DFT results

| Crystal | Space group | System | Method | Remark | Surface energy per unit area [J m⁻²] |
|---|---|---|---|---|---|
| cubic NaBiTe₂ | Fd3̄m | (110) slab | r2SCAN+rVV10 | - | 0.5 |
| monoclinic SrCu₂SnGeTe₄ | Cm | (001) slab | r2SCAN+rVV10 | - | 0.4 |
| triclinic Rb₂TlP₇ | P1 | (121) slab | r2SCAN+rVV10 | - | 0.3 |
| Ba4PdAs2 | I-42d | (310) surface | r2SCAN+rVV10 | may be polar | 0.7 |
| trigonal CaY₄ReIr₂AlH₂₄ | P3m1 | (101̄0) slab | DFT (r2SCAN) | may be polar | 0.8 |
| VCrB2 | Amm2 | (113) surface, no spin | DFT (r2SCAN) | - | 3.7 |
| tetragonal ordered Hg₀.₅Zn₀.₅I₂ | I4₁cd | (101) slab | DFT (r2SCAN) | may be polar | 0.1 |
| triclinic Li₈Al₁₆Nb₅V₃N₃₂ | P1 | (101) slab | DFT (r2SCAN) | - | 1.8 |
| rhombohedral NaCuS | R3m | (112̄3) slab | r2SCAN+rVV10 | - | 0.4 |
| rhombohedral Cu₃WSbTe₃ | R3m | (112̄0) slab | DFT (r2SCAN) | - | 0.6 |
| rhombohedral Y₂ThSi₁₂O₄ | R3̄m | (101̄4) slab | DFT (r2SCAN) | - | 1.4 |
| monoclinic Lu₃BiMo₂O₁₂ | P2/c | (013) slab | r2SCAN+U | - | 0.7 |
| rhombohedral Sc₃GaO₆ | R3̄ | (213̄4) slab | DFT (r2SCAN) | - | 1.4 |
| tetragonal CuAuAl₂Te₄ | I4̄2m | (103) slab | DFT (r2SCAN) | - | 0.3 |
| tetragonal TaBeB | I4̄m2 | (114) slab | DFT (r2SCAN) | - | 3.5 |
| orthorhombic TaOsP | Pnma | (210) slab | DFT (r2SCAN) | - | 2.0 |
| trigonal GaSi₂Se | P3̄m1 | (101̄1) slab | r2SCAN+rVV10 | - | 1.2 |
| trigonal InTaWAsSe₂ | P3m1 | (0001) slab | r2SCAN+rVV10 | - | 0.2 |
| orthorhombic Be₃GeSiON₄ | Imm2 | (010) slab | DFT (r2SCAN) | - | 2.7 |
| tetragonal WOF₄ (tungsten oxide tetrafluoride) | I4 | (310) slab | r2SCAN+rVV10 | - | 0.2 |
| rhombohedral OsPt₇BeSi₃ | R3m | (112̄3) slab | DFT (r2SCAN) | - | 2.1 |
| trigonal Na₂Ca₂N | P3̄m1 | (011̄3) slab | r2SCAN+rVV10 | - | 0.5 |
| monoclinic CsRbZrTe₃ | P2₁/c | (110) slab | DFT (r2SCAN) | - | 0.2 |
| rhombohedral PbSnGe₂Te₄ | R3m | (112̄0) slab | r2SCAN+rVV10 | - | 0.4 |